orthorhombic BaGe₆Ir₂La (space group Amm2, orthorhombic) by optPBE-vdW -> N(E) within ~0.2 eV of E_F 0.357 states/eV per atom
rhombohedral AlBN₂ (space group R3m, rhombohedral), under 10 GPa pressure by SCAN -> computed bandgap energy 3.47 eV
tetragonal Fe₅Ga₂Ni (space group I4/mmm, tetragonal), -3% (100) biaxial strain, out-of-plane dimension fixed by DFT (PBEsol) (remark: without LO-TO splitting) -> ω_max(Γ) 358 cm-1
orthorhombic BrClCs₂I₄Pb₂ (space group Amm2, orthorhombic) by DFT (PBEsol) -> hole conductivity effective mass (directional harmonic mean) 0.189 mₑ, highest zone-center phonon frequency of the computed cell 184.5 cm-1
tetragonal As₄CdIn₂Si (space group I-42m, tetragonal) by DFT (PBEsol) -> Hill shear modulus 29.02 GPa, E_Hill 75.13 GPa, c11 88.78 GPa, c12 46.66 GPa, c13 48.86 GPa, c33 81.63 GPa
hexagonal Ga₂Sb (space group P6₃/mmc, hexagonal) by DFT (PBEsol) (remark: without LO-TO splitting) -> ω_max(Γ) 142 cm-1
monoclinic zirconium trisulphide (space group P2₁/m, monoclinic), uniaxial strain ∥ [100]: -1% by rVV10 -> E(ε) − E(0) 0.746 meV per atom, uniaxial stress (tension positive) -1.039 GPa
AgZnBiO4 (space group I-4) by DFT (PBEsol) -> volume 16.0 Å3/atom
CsVBr6 (space group C2/m) by rev-vdW-DF2 -> volume 34.8 Å3/atom
rhombohedral CdMgO₆TeZn (space group R3, rhombohedral) by r2SCAN+D3(BJ)-ATM (remark: without LO-TO splitting) -> ω_max(Γ) 722 cm-1
tetragonal LaRuSi (space group P4/nmm, tetragonal) by hybrid DFT (HSE06) -> N(E) within ~0.4 eV of E_F 0.549 states/eV per atom, highest zone-center phonon frequency of the computed cell 362.2 cm-1
orthorhombic CMo₂Nb (space group Cmcm, orthorhombic), constrained to the NbV₂C lattice by hybrid DFT (HSE06) -> N(E) within ~0.2 eV of E_F 0.419 states/eV per atom
trigonal niobium hemicarbide (space group P-3m1, trigonal) by SG4 -> computed bandgap energy 0.00 eV; vs expt.: NbC0.5 (alloy, orthorhombic): band gap = 0 eV (a metal, no gap)
orthorhombic AsCa₂MgP (space group Cmc2₁, orthorhombic) by WC -> effective mass of electrons 0.33 mₑ
tetragonal GaInIr₂ (space group P4/mmm, tetragonal) by MS-PBEl -> N(E) within ~0.2 eV of E_F 0.308 states/eV per atom, average v_F 8.081 10⁵ m/s
rhombohedral Al₃AsIn₂P₄ (space group R3m, rhombohedral), constrained to the In₂Ga₃P₄As lattice by DFT (r2SCAN) (remark: without LO-TO splitting) -> ω_max(Γ) 446 cm-1
tetragonal Al₄AsNP₂ (space group P-4m2, tetragonal) by DFT (PBEsol) -> E_form -0.57 eV per atom
B2 titanium monoaluminide (space group Pm-3m, cubic) by DFT (PBEsol) -> volume 15.7 Å3/atom
RbLiCdO2 (space group C2/m) by DFT (PBEsol) -> low-frequency dielectric constant 9.7
ZnGeSe2 (space group R3m) by r2SCAN+rVV10 -> volume 23.7 Å3/atom
tetragonal Ba₂O₄V (space group I4/mmm, tetragonal), biaxial ε_∥ = +3%, (100) plane by hybrid DFT (HSE06) -> computed bandgap energy 2.26 eV
orthorhombic Ba₂O₄Pt (space group Cmmm, orthorhombic) by SG4 (remark: doubtful) -> effective mass of electrons 2.73 mₑ
monoclinic Ca₃Cu₂FeO₆ (space group C2/m, monoclinic) by DFT (PBEsol) -> N(E) within ~0.4 eV of E_F 0.217 states/eV per atom, spin polarization near the Fermi level -42.73 %, maximum local spin moment 2.520 μ_B
tetragonal CdSe₄Zn₃ (space group P-4m2, tetragonal), biaxial ε_∥ = -1.5%, (110) plane by Stillinger-Weber (force field) -> lowest zone-centre optic mode frequency (negative when imaginary) 62.20 cm-1
hexagonal AlAs₃In₂ (space group P6₃22, hexagonal) by PBEsol+D3(BJ) -> E_form -0.04 eV per atom
trigonal CHf₂N₂Zr (space group P3m1, trigonal) by OFR2 -> volume 11.9 Å3/atom
orthorhombic F₃Li₂Rb (space group Immm, orthorhombic) by RPA@r2SCAN (remark: doubtful: it includes the strain energy of another functional's geometry) -> E_form -3.05 eV per atom
WS3 (space group Imma) by hybrid DFT (HSE06) -> E_form -0.16 eV per atom
orthorhombic AuGaTiZn (space group Pmmm, orthorhombic) by vdW-DF -> N(E) within ~0.2 eV of E_F 0.684 states/eV per atom, average v_F 3.975 10⁵ m/s
TiGaAl (space group P-6m2) by SCAN -> N(E) within ~0.2 eV of E_F 0.834 states/eV per atom, average v_F 2.955 10⁵ m/s
Zr2SiGeO8 (space group I-4m2) by hybrid DFT (HSE06) -> lowest zone-centre optic mode frequency (negative when imaginary) 132.3 cm-1
orthorhombic Si₄TaTi₃ (space group Pmm2, orthorhombic) by DFT (r2SCAN) -> E_form -0.43 eV per atom